At the r2SCAN level, a neutral tantalum vacancy in M'-type lutetium tantalate (24-atom cell) shows a mean outward shift of the defect site's first shell of neighbours of 0.157 Å and a largest shift of a host atom of 0.225 Å.
At the PBEsol level, a film with its surfaces parallel to the (100) planes of As2SrZn2 (about 8 Å thick (on the ordered crystal's own axes), with Bi for the outermost As) shows a density of states within about 0.2 eV of the Fermi level of 0.422 states/eV per atom.
As measured, Ni (Fm-3m) has a mean surface energy of 2.28 J/m² (solid-vapor surface). At the PBEsol level, a fcc nickel(110) slab (4.9 Å film) shows a surface energy of 2.74 J/m2.
At the r2SCAN level, a film with its surfaces parallel to the (110) planes of tin (about 8 Å thick, with Si for the outermost Sn) shows a work function of 4.06 eV.
At the HSE06@PBE level, a GeO8Sn2Zn2(100) slab (space group C2/m, no. 12) (5.2 Å film) shows an electron affinity of 4.58 eV.
At the r2SCAN level, gallium incorporated on the mercury sublattice in AgAlHg2Te4 (space group I-42m, no. 121) (1 in 8) shows a lattice constant a of 6.512 Å, a lattice constant c of 12.45 Å, a mean distance from the doped site to its 4 nearest neighbours of 2.712 Å and a change in volume per atom of -0.222 %.
According to BEEF-vdW, lutetium incorporated on the molybdenum sublattice (site 1 of 2) in beta′-molybdenum trioxide (1 in 8) has a net spin moment of the cell of 3 μB and a largest spin moment on one atom of 0.693 μB.
According to HSEsol, an indium tantalate(001) slab (space group C2/m, no. 12) (6.6 Å film) has an ionization energy of 9.13 eV.